Within DFT (PBEsol), a (103)-oriented surface of Sc2Ti2ReIn in P4/mmm, No. 123 is found to have a γ_surf of 1.69 J/m^2. Within r2SCAN meta-GGA, a (101)-oriented surface of Au2InAlTe4 in I-4, No. 82 is found to have a γ_surf of 0.19 J/m^2. Within r2SCAN meta-GGA, a (3-1-21)-oriented surface of ZrNb3O6 in R-3, No. 148 is found to have a γ_surf of 1.25 J/m^2. A (10-16)-oriented surface of BiPd3Te2 in P6_3/mmc, No. 194 was studied in r2SCAN+rVV10, where its γ_surf equals 0.80 J/m^2. A (321)-oriented surface of HgAs2 in I4_122, No. 98 was studied in r2SCAN meta-GGA, where its γ_surf equals 0.34 J/m^2. A (310)-oriented surface of Si4ON4 in Pmc2_1, No. 26 was studied in r2SCAN meta-GGA, where its γ_surf equals 2.17 J/m^2. Within r2SCAN+U, a (100)-oriented surface of γ-Ni2SiO4 is found to have a γ_surf of 1.62 J/m^2. Within r2SCAN meta-GGA, a (01-11)-oriented surface of CaMgZn4N4 in P-3m1, No. 164 is found to have a γ_surf of 1.06 J/m^2. Within r2SCAN meta-GGA, a (0001)-oriented surface of Sc4BeB3O2 in P-6m2, No. 187 is found to have a γ_surf of 1.70 J/m^2. Within r2SCAN meta-GGA, a (10-1)-oriented surface of Y4ZrRu2N in C2/c, No. 15 is found to have a γ_surf of 1.41 J/m^2. A (100)-oriented surface of Ag2Cd2GaAsSe6 in Cm, No. 8 was studied in r2SCAN meta-GGA, where its γ_surf equals 0.26 J/m^2. Within r2SCAN+rVV10, a (01-12)-oriented surface of InSnS2 in R-3m, No. 166 is found to have a γ_surf of 0.10 J/m^2. Within r2SCAN meta-GGA, the (111) surface of ScZn3 in Pm-3m is found to have a γ_surf of 1.08 J/m^2. Within r2SCAN+rVV10, a (11-1)-oriented surface of biphenyl (C12H10) is found to have a γ_surf of 0.13 J/m^2. A (102)-oriented surface of Fe9AsTe7 in P4mm, No. 99 was studied in r2SCAN meta-GGA, where its γ_surf equals 0.30 J/m^2. Within r2SCAN meta-GGA, a (10-1)-oriented surface of Hf5Zr2N2 in C2/m, No. 12 is found to have a γ_surf of 1.86 J/m^2. A (031)-oriented surface of Ca3Pd in Pnma, No. 62 was studied in r2SCAN meta-GGA, where its γ_surf equals 0.56 J/m^2. A (101)-oriented surface of V2H in P4_2/mnm, No. 136 was studied in r2SCAN meta-GGA, where its γ_surf equals 2.02 J/m^2. A (111)-oriented surface of TaIrGe in F-43m, No. 216 was studied in r2SCAN meta-GGA (remark: may be polar), where its γ_surf equals 2.25 J/m^2. Within r2SCAN meta-GGA, a (210)-oriented surface of WNiB2 in Pnma, No. 62 (spin-paired calculation) is found to have a γ_surf of 2.48 J/m^2. The (110) surface of C14H24 in C2/m was studied in r2SCAN+rVV10, where its γ_surf equals 0.09 J/m^2. Within r2SCAN meta-GGA, the (001) surface of Ni2RhIr2 in Cmcm is found to have a γ_surf of 2.16 J/m^2. A (121)-oriented surface of Hf2AlSi2 in Immm, No. 71 was studied in r2SCAN meta-GGA, where its γ_surf equals 1.39 J/m^2. A (211)-oriented surface of CuAlSi2As4 in I-4, No. 82 was studied in r2SCAN meta-GGA, where its γ_surf equals 0.86 J/m^2. Within DFT (PBEsol), a (105)-oriented surface of YGe2 in I4_1/amd, No. 141 is found to have a γ_surf of 0.60 J/m^2. Within r2SCAN meta-GGA, the (100) surface of AgGeSbO5 in Pna21 is found to have a γ_surf of 0.99 J/m^2. Within r2SCAN meta-GGA, a (001)-oriented surface of Fe2CoAs2P4 in P-1, No. 2 (spin-paired calculation) is found to have a γ_surf of 1.34 J/m^2. A (0001)-oriented surface of CaSn5 in P-3m1, No. 164 was studied in r2SCAN meta-GGA, where its γ_surf equals 0.41 J/m^2. Within r2SCAN+rVV10, a (011)-oriented surface of Y2BiTe4 in Imma, No. 74 is found to have a γ_surf of 0.41 J/m^2. Within DFT (PBEsol), a (01-13)-oriented surface of Y3N2S in P-3m1, No. 164 is found to have a γ_surf of 1.21 J/m^2. The (311) surface of AgIr3O8 in C2/m was studied in r2SCAN meta-GGA, where its γ_surf equals 1.32 J/m^2. Within r2SCAN meta-GGA, a (011)-oriented surface of Te2Se in P2_12_12, No. 18 is found to have a γ_surf of 0.08 J/m^2.